According to r2SCAN, KAg2Hg2F7 (Imm2) has an electron effective mass along b of 0.45 m0, a m$_{e}$* along a of 0.50 m0 and an electron m* (∥ c) of 0.65 m0.